Computed values

| compound | system | functional | remark | result |
|---|---|---|---|---|
| amorphous In-Ga-O with In:Ga = 2:1 | O atom (of those within 4 Å) whose 1s level changes most at an O vacancy (charge 0) | r2SCAN with a full core hole | such values missed their lab check; a learned potential made the glass; some sites may ionize in a larger cell; some sites aren't minima in HSE06; some sites include a lasting rearrangement of the glass | onset energy of oxygen K-shell absorption (0.25 Mb crossing, 1 eV spectral broadening, calibrated with the measured ZnO peak, average of the 8 atoms with bonds to 3 In and 1 Ga) 531.55 eV; site-averaged O K-edge XANES onset energy (3 sites with 4 In nearest neighbors, 0.25 Mb cross-section criterion, 1 eV broadening, energy scale aligned with the measured ZnO peak) 531.19 eV; onset energy of oxygen K-shell absorption (0.25 Mb crossing, 1 eV spectral broadening, calibrated with the measured ZnO peak, average of the 5 atoms with bonds to 1 In and 2 Ga) 532.13 eV; center of gravity of the O K-edge absorption from 528 to 548 eV (mean of 29 sites, 1 eV broadening, energy scale calibrated to the measured ZnO peak) 538.43 eV; O K-edge XANES centroid energy (min. of 29 sites, range 528–548 eV, broadening 1 eV, calibrated to the expt. ZnO peak) 537.68 eV; highest O K-edge XAS centroid among 29 sites (528–548 eV window, 1 eV broadening, aligned to the experimental peak of ZnO) 538.86 eV |
| amorphous Ga-Zn oxide (Ga:Zn = 5:1) | O atom (of a hydroxyl; neighbours Ga at 1.83 Å (which has 4 O), Ga at 2.06 Å (5 O); H at 0.973 Å; 0.97 Å from the defect) at interstitial H (charge +1; as a hydroxyl; nearest metals Ga at 2.4 Å, Zn at 2.6 Å, Ga at 2.6 Å, Zn at 3.1 Å and Ga at 3.1 Å), 1 eV broadening, energy scale calibrated to ZnO's measured peak | LAK with a full core hole on r2SCAN geometries | such values missed their lab check; a learned potential made the glass; includes a lasting rearrangement of the glass | rising-edge energy at 0.25 Mb in the O K-edge absorption spectrum 533.92 eV; O K-edge XAS centroid (528–548 eV) 539.76 eV; 1st peak energy in O K-XANES (of 3 peaks) 536.6 eV; photon energy of O K-edge absorption peak 2 of 3 539.8 eV; O K-edge XANES peak position (peak 3 of 3) 542.2 eV |
| amorphous In-Zn-O with In:Zn = 1:3 | O atom (neighbours Zn at 1.89 Å (which has 4 O), Zn at 1.93 Å (4 O), Zn at 2.09 Å (4 O), In at 2.11 Å (5 O)), defect-free quenched configuration #6, spectral broadening 1 eV, measured ZnO peak used as the energy calibration standard | r2SCAN with half a core hole | such values missed their lab check; a learned potential made the glass | rising-edge energy at 0.25 Mb in the O K-edge absorption spectrum 531.76 eV; O K-edge XAS centroid (528–548 eV) 539.19 eV; 1st peak energy in O K-XANES (of 4 peaks) 534.5 eV; photon energy of O K-edge absorption peak 2 of 4 538.9 eV; O K-edge XANES peak position (peak 3 of 4) 543.0 eV; location of the 4th of 4 maxima in the O K-edge absorption cross-section 545.7 eV |
| amorphous In-Zn oxide (In:Zn = 2:1) | O atom (of a hydroxyl; neighbours In at 2.16 Å (which has 6 O), In at 2.17 Å (5 O), In at 2.33 Å (5 O); H at 0.990 Å; 0.99 Å from the defect) at interstitial H (charge +1; as a hydroxyl; nearest metals In at 2.6 Å, In at 2.6 Å, In at 2.7 Å, Zn at 2.8 Å and Zn at 2.9 Å), 1 eV broadening, energy scale calibrated to ZnO's measured peak | LAK with a full core hole on r2SCAN geometries | such values missed their lab check; a learned potential made the glass | rising-edge energy at 0.25 Mb in the O K-edge absorption spectrum 533.81 eV; O K-edge XAS centroid (528–548 eV) 539.30 eV; energy position E_max of the only O K-edge XAS maximum 538.3 eV |
| amorphous InGaZnO4 of low density (5.24 g/cm³) | O atom (of a hydroxyl; neighbours Zn at 2.03 Å (which has 4 O), Zn at 2.08 Å (4 O), Zn at 2.10 Å (4 O); H at 0.966 Å; 0.97 Å from the defect) at interstitial H (charge +1; as a hydroxyl; nearest metals Zn at 2.7 Å, Zn at 2.7 Å, Zn at 2.7 Å, Zn at 3.5 Å and In at 3.8 Å), 1 eV broadening, energy scale calibrated to ZnO's measured peak | r2SCAN with half a core hole | such values missed their lab check; a learned potential made the glass | rising-edge energy at 0.25 Mb in the O K-edge absorption spectrum 534.07 eV; O K-edge XAS centroid (528–548 eV) 540.11 eV; 1st peak energy in O K-XANES (of 2 peaks) 536.9 eV; photon energy of O K-edge absorption peak 2 of 2 541.7 eV |
| amorphous In-Ga-Zn oxide (In:Ga:Zn = 1:3:2) | O atom (neighbours Ga at 1.82 Å (which has 4 O), Ga at 1.89 Å (5 O), Zn at 1.97 Å (5 O)), defect-free, quenched sample 6, 1 eV broadening, energy scale calibrated to ZnO's measured peak | r2SCAN with half a core hole | such values missed their lab check; a learned potential made the glass | rising-edge energy at 0.25 Mb in the O K-edge absorption spectrum 532.48 eV; O K-edge XAS centroid (528–548 eV) 539.52 eV; 1st peak energy in O K-XANES (of 2 peaks) 534.8 eV; photon energy of O K-edge absorption peak 2 of 2 542.8 eV |
| amorphous In-Ga-Zn oxide (In:Ga:Zn = 5:1:6) | O atom (neighbours Zn at 1.90 Å (which has 4 O), In at 2.13 Å (6 O), In at 2.17 Å (6 O), In at 2.40 Å (6 O)), defect-free, quenched sample 7, 1 eV broadening, energy scale calibrated to ZnO's measured peak | r2SCAN with half a core hole | such values missed their lab check; a learned potential made the glass | rising-edge energy at 0.25 Mb in the O K-edge absorption spectrum 531.71 eV; O K-edge XAS centroid (528–548 eV) 538.49 eV; 1st peak energy in O K-XANES (of 3 peaks) 534.0 eV; photon energy of O K-edge absorption peak 2 of 3 538.9 eV; O K-edge XANES peak position (peak 3 of 3) 544.8 eV |
| amorphous oxide with a metal composition of In:Ga:Zn = 2:1:3 | O atom (neighbours Ga at 1.85 Å (which has 4 O), In at 2.19 Å (6 O), In at 2.24 Å (6 O), In at 2.39 Å (6 O)), defect-free quenched configuration #1, spectral broadening 1 eV, measured ZnO peak used as the energy calibration standard | r2SCAN with half a core hole | such values missed their lab check; a learned potential made the glass | rising-edge energy at 0.25 Mb in the O K-edge absorption spectrum 532.17 eV; O K-edge XAS centroid (528–548 eV) 538.44 eV; 1st peak energy in O K-XANES (of 3 peaks) 534.0 eV; photon energy of O K-edge absorption peak 2 of 3 537.6 eV; O K-edge XANES peak position (peak 3 of 3) 540.4 eV |
| amorphous In-Ga-O with In:Ga = 1:5 | O atom (of a hydroxyl; neighbours Ga at 1.91 Å (which has 4 O), Ga at 1.95 Å (5 O); H at 0.992 Å; 0.99 Å from the defect) at interstitial H (charge +1; as a hydroxyl; nearest metals Ga at 2.3 Å, Ga at 2.5 Å, Ga at 2.6 Å, Ga at 2.7 Å and Ga at 2.9 Å), smeared by 1 eV, energy axis anchored to the peak position measured for ZnO | r2SCAN with half a core hole | such values missed their lab check; a learned potential made the glass | rising-edge energy at 0.25 Mb in the O K-edge absorption spectrum 534.40 eV; O K-edge XAS centroid (528–548 eV) 540.64 eV; 1st peak energy in O K-XANES (of 3 peaks) 535.9 eV; photon energy of O K-edge absorption peak 2 of 3 538.6 eV; O K-edge XANES peak position (peak 3 of 3) 541.3 eV |
| amorphous Ga-Zn-O with Ga:Zn = 2:1 | O atom (neighbours Ga at 1.83 Å (which has 4 O), Ga at 1.88 Å (4 O), Zn at 2.06 Å (4 O); 2.06 Å from the defect) at an O vacancy (charge +2; the missing O was bonded to 3 Ga; nearest metals Ga at 2.1 Å, Ga at 2.1 Å, Ga at 2.6 Å, Ga at 2.8 Å and Zn at 2.9 Å), smeared by 1 eV, energy axis anchored to the peak position measured for ZnO | r2SCAN with a full core hole | such values missed their lab check; a learned potential made the glass | rising-edge energy at 0.25 Mb in the O K-edge absorption spectrum 532.46 eV; O K-edge XAS centroid (528–548 eV) 538.44 eV; 1st peak energy in O K-XANES (of 2 peaks) 534.1 eV; photon energy of O K-edge absorption peak 2 of 2 537.5 eV |
| amorphous In-Ga-O with In:Ga = 1:2 | O atom (of a hydroxyl; neighbours Ga at 1.85 Å (which has 4 O), In at 2.20 Å (6 O); H at 1.003 Å; 1.0 Å from the defect) at interstitial H (charge +1; as a hydroxyl; nearest metals Ga at 2.4 Å, Ga at 2.5 Å, In at 2.6 Å, Ga at 2.9 Å and In at 3.3 Å), smeared by 1 eV, energy axis anchored to the peak position measured for ZnO | LAK with a full core hole on r2SCAN geometries | such values missed their lab check; a learned potential made the glass; includes a lasting rearrangement of the glass | rising-edge energy at 0.25 Mb in the O K-edge absorption spectrum 533.36 eV; O K-edge XAS centroid (528–548 eV) 539.59 eV; 1st peak energy in O K-XANES (of 3 peaks) 534.9 eV; photon energy of O K-edge absorption peak 2 of 3 539.0 eV; O K-edge XANES peak position (peak 3 of 3) 542.9 eV |
| amorphous oxide with a metal composition of In:Ga:Zn = 4:2:3 | O atom (neighbours Zn at 2.01 Å (which has 5 O), In at 2.11 Å (5 O), In at 2.12 Å (5 O), Ga at 2.15 Å (5 O); 2.77 Å from the defect) at an O vacancy (charge +2; the missing O was bonded to 2 In and 1 Ga; nearest metals In at 2.3 Å, In at 2.3 Å, Ga at 2.4 Å, Zn at 2.6 Å and Zn at 3.4 Å), smeared by 1 eV, energy axis anchored to the peak position measured for ZnO | LAK with a full core hole on r2SCAN geometries | such values missed their lab check; a learned potential made the glass | rising-edge energy at 0.25 Mb in the O K-edge absorption spectrum 531.59 eV; O K-edge XAS centroid (528–548 eV) 538.58 eV; 1st peak energy in O K-XANES (of 4 peaks) 533.3 eV; photon energy of O K-edge absorption peak 2 of 4 536.3 eV; O K-edge XANES peak position (peak 3 of 4) 539.0 eV; location of the 4th of 4 maxima in the O K-edge absorption cross-section 543.4 eV |
| amorphous oxide with a metal composition of In:Ga:Zn = 1:4:1 | O atom (of a hydroxyl; neighbours Ga at 2.01 Å (which has 5 O), Ga at 2.12 Å (6 O), In at 2.26 Å (5 O); H at 0.989 Å; 0.99 Å from the defect) at interstitial H (charge +1; as a hydroxyl; nearest metals Ga at 2.4 Å, Ga at 2.5 Å, Ga at 2.6 Å, Ga at 2.6 Å and In at 2.7 Å), smeared by 1 eV, energy axis anchored to the peak position measured for ZnO | r2SCAN with a full core hole | such values missed their lab check; a learned potential made the glass | rising-edge energy at 0.25 Mb in the O K-edge absorption spectrum 533.92 eV; O K-edge XAS centroid (528–548 eV) 539.74 eV; 1st peak energy in O K-XANES (of 2 peaks) 536.9 eV; photon energy of O K-edge absorption peak 2 of 2 540.7 eV |
| amorphous oxide with a metal composition of In:Ga:Zn = 1:3:6 | O atom (neighbours Zn at 1.95 Å (which has 4 O), In at 2.11 Å (6 O), In at 2.13 Å (5 O)), defect-free quenched configuration #7, spectral broadening 1 eV, measured ZnO peak used as the energy calibration standard | r2SCAN with half a core hole | such values missed their lab check; a learned potential made the glass | rising-edge energy at 0.25 Mb in the O K-edge absorption spectrum 530.78 eV; O K-edge XAS centroid (528–548 eV) 538.35 eV; 1st peak energy in O K-XANES (of 3 peaks) 532.6 eV; photon energy of O K-edge absorption peak 2 of 3 538.1 eV; O K-edge XANES peak position (peak 3 of 3) 544.4 eV |
| amorphous oxide with a metal composition of In:Ga:Zn = 2:1:1 | O atom (neighbours In at 2.10 Å (which has 6 O), In at 2.15 Å (5 O), In at 2.19 Å (4 O), In at 2.25 Å (5 O)), defect-free quenched configuration #7, spectral broadening 1 eV, measured ZnO peak used as the energy calibration standard | LAK with a full core hole on r2SCAN geometries | such values missed their lab check; a learned potential made the glass | rising-edge energy at 0.25 Mb in the O K-edge absorption spectrum 531.61 eV; O K-edge XAS centroid (528–548 eV) 538.46 eV; 1st peak energy in O K-XANES (of 5 peaks) 533.2 eV; photon energy of O K-edge absorption peak 2 of 5 537.6 eV; O K-edge XANES peak position (peak 3 of 5) 539.3 eV; location of the 4th of 5 maxima in the O K-edge absorption cross-section 543.4 eV |
| amorphous oxide with a metal composition of In:Ga:Zn = 3:1:1 | mean spectrum of 64 random O atoms, without defects, with a broadening of 1 eV, energy calibration based on the measured peak position of ZnO | r2SCAN with a full core hole | such values missed their lab check; a learned potential made the glass | rising-edge energy at 0.25 Mb in the O K-edge absorption spectrum 531.73 eV; O K-edge XAS centroid (528–548 eV) 538.40 eV; 1st peak energy in O K-XANES (of 2 peaks) 533.9 eV; photon energy of O K-edge absorption peak 2 of 2 537.8 eV |
| amorphous Ga-Zn-O with Ga:Zn = 1:2 | O atom (neighbours Ga at 1.92 Å (which has 5 O), Zn at 1.93 Å (4 O), Zn at 1.95 Å (4 O), Zn at 2.39 Å (5 O)), defect-free quenched configuration #1, spectral broadening 1 eV, measured ZnO peak used as the energy calibration standard | r2SCAN with half a core hole | such values missed their lab check; a learned potential made the glass | rising-edge energy at 0.25 Mb in the O K-edge absorption spectrum 532.36 eV; O K-edge XAS centroid (528–548 eV) 538.98 eV; 1st peak energy in O K-XANES (of 3 peaks) 535.7 eV; photon energy of O K-edge absorption peak 2 of 3 541.5 eV; O K-edge XANES peak position (peak 3 of 3) 545.3 eV |
| amorphous Ga-Zn-O with Ga:Zn = 1:1 | O atom (neighbours Ga at 1.83 Å (which has 4 O), Ga at 1.92 Å (5 O), Zn at 1.93 Å (5 O)), defect-free quenched configuration #1, spectral broadening 1 eV, measured ZnO peak used as the energy calibration standard | r2SCAN with a full core hole | such values missed their lab check; a learned potential made the glass | rising-edge energy at 0.25 Mb in the O K-edge absorption spectrum 532.42 eV; O K-edge XAS centroid (528–548 eV) 538.95 eV; 1st peak energy in O K-XANES (of 3 peaks) 534.7 eV; photon energy of O K-edge absorption peak 2 of 3 539.6 eV; O K-edge XANES peak position (peak 3 of 3) 544.2 eV |
| amorphous In-Ga-Zn oxide (In:Ga:Zn = 4:1:1) | O atom (neighbours Zn at 1.97 Å (which has 5 O), Ga at 1.97 Å (4 O), In at 2.19 Å (3 O), In at 2.22 Å (6 O); 3.6 Å from the defect) at an O vacancy (charge 0; the missing O was bonded to 3 In; nearest metals In at 1.5 Å, In at 2.3 Å, In at 2.8 Å, In at 3.8 Å and In at 3.9 Å), 1 eV broadening, energy scale calibrated to ZnO's measured peak | r2SCAN with a full core hole | such values missed their lab check; a learned potential made the glass; includes a lasting rearrangement of the glass | rising-edge energy at 0.25 Mb in the O K-edge absorption spectrum 532.18 eV; O K-edge XAS centroid (528–548 eV) 538.57 eV; 1st peak energy in O K-XANES (of 3 peaks) 534.4 eV; photon energy of O K-edge absorption peak 2 of 3 538.1 eV; O K-edge XANES peak position (peak 3 of 3) 542.9 eV |
| amorphous oxide with a metal composition of In:Ga:Zn = 2:1:2 | O atom (of a hydroxyl; neighbours Ga at 1.86 Å (which has 4 O), Zn at 2.00 Å (4 O); H at 0.975 Å; 0.97 Å from the defect) at interstitial H (charge +1; as a hydroxyl; nearest metals Ga at 2.4 Å, Zn at 2.4 Å, Ga at 2.9 Å, Zn at 3.0 Å and In at 3.3 Å), smeared by 1 eV, energy axis anchored to the peak position measured for ZnO | r2SCAN with half a core hole | such values missed their lab check; a learned potential made the glass | rising-edge energy at 0.25 Mb in the O K-edge absorption spectrum 534.16 eV; O K-edge XAS centroid (528–548 eV) 540.36 eV; 1st peak energy in O K-XANES (of 4 peaks) 537.3 eV; photon energy of O K-edge absorption peak 2 of 4 538.8 eV; O K-edge XANES peak position (peak 3 of 4) 542.6 eV; location of the 4th of 4 maxima in the O K-edge absorption cross-section 545.7 eV |
| amorphous oxide with a metal composition of In:Ga:Zn = 2:3:1 | O atom (neighbours Ga at 1.83 Å (which has 4 O), Ga at 1.86 Å (5 O), Zn at 2.24 Å (4 O)), defect-free quenched configuration #2, spectral broadening 1 eV, measured ZnO peak used as the energy calibration standard | r2SCAN with a full core hole | such values missed their lab check; a learned potential made the glass | rising-edge energy at 0.25 Mb in the O K-edge absorption spectrum 532.35 eV; O K-edge XAS centroid (528–548 eV) 538.51 eV; 1st peak energy in O K-XANES (of 2 peaks) 534.0 eV; photon energy of O K-edge absorption peak 2 of 2 537.2 eV |
| amorphous form of Ga2O3 | O atom (neighbours Ga at 1.85 Å (which has 4 O), Ga at 1.89 Å (5 O), Ga at 1.92 Å (5 O)), defect-free quenched configuration #6, spectral broadening 1 eV, measured ZnO peak used as the energy calibration standard | LAK with a full core hole on r2SCAN geometries | such values missed their lab check; a learned potential made the glass | rising-edge energy at 0.25 Mb in the O K-edge absorption spectrum 532.57 eV; O K-edge XAS centroid (528–548 eV) 539.17 eV; 1st peak energy in O K-XANES (of 4 peaks) 534.0 eV; photon energy of O K-edge absorption peak 2 of 4 537.1 eV; O K-edge XANES peak position (peak 3 of 4) 540.3 eV; location of the 4th of 4 maxima in the O K-edge absorption cross-section 545.9 eV |
| amorphous In-Ga-O with In:Ga = 3:1 | O atom (neighbours Ga at 1.85 Å (which has 5 O), In at 2.05 Å (5 O), In at 2.12 Å (5 O); 2.39 Å from the defect) at an O vacancy (charge +2; the missing O was bonded to 3 In and 1 Ga; nearest metals In at 2.2 Å, Ga at 2.2 Å, In at 2.3 Å, In at 2.5 Å and In at 3.3 Å), smeared by 1 eV, energy axis anchored to the peak position measured for ZnO | r2SCAN with a full core hole | such values missed their lab check; a learned potential made the glass; the structure isn't a minimum in HSE06 | rising-edge energy at 0.25 Mb in the O K-edge absorption spectrum 531.60 eV; O K-edge XAS centroid (528–548 eV) 539.06 eV; 1st peak energy in O K-XANES (of 5 peaks) 533.5 eV; photon energy of O K-edge absorption peak 2 of 5 536.9 eV; O K-edge XANES peak position (peak 3 of 5) 538.7 eV; location of the 4th of 5 maxima in the O K-edge absorption cross-section 542.3 eV |
| amorphous In-Zn-O with In:Zn = 1:2 | O atom (neighbours Zn at 1.95 Å (which has 4 O), Zn at 1.96 Å (4 O), Zn at 2.01 Å (4 O), In at 2.28 Å (7 O)), defect-free quenched configuration #3, spectral broadening 1 eV, measured ZnO peak used as the energy calibration standard | LAK with a full core hole on r2SCAN geometries | such values missed their lab check; a learned potential made the glass | rising-edge energy at 0.25 Mb in the O K-edge absorption spectrum 531.70 eV; O K-edge XAS centroid (528–548 eV) 538.46 eV; 1st peak energy in O K-XANES (of 3 peaks) 533.9 eV; photon energy of O K-edge absorption peak 2 of 3 538.0 eV; O K-edge XANES peak position (peak 3 of 3) 543.8 eV |
| amorphous oxide with a metal composition of In:Ga:Zn = 3:1:2 | O atom (of a hydroxyl; neighbours Zn at 2.11 Å (which has 4 O), In at 2.17 Å (5 O), In at 2.34 Å (6 O); H at 0.980 Å; 0.98 Å from the defect) at interstitial H (charge +1; as a hydroxyl; nearest metals Zn at 2.4 Å, In at 2.5 Å, Zn at 2.7 Å, In at 2.8 Å and Ga at 2.8 Å), smeared by 1 eV, energy axis anchored to the peak position measured for ZnO | r2SCAN with a full core hole | such values missed their lab check; a learned potential made the glass | rising-edge energy at 0.25 Mb in the O K-edge absorption spectrum 533.69 eV; O K-edge XAS centroid (528–548 eV) 538.77 eV; 1st peak energy in O K-XANES (of 2 peaks) 535.8 eV; photon energy of O K-edge absorption peak 2 of 2 538.2 eV |